Simulation summary

Crystal, Symmetry, Method, Density [g/cm³], Energy above the lowest-energy combination of other phases [meV per atom], Cohesion energy [eV per atom]
Ca2NiH5, Pmn21, r2SCAN, 2.76, 32, 3.11
K2PtH6, Fm-3m, r2SCAN, 3.47, -102, 2.86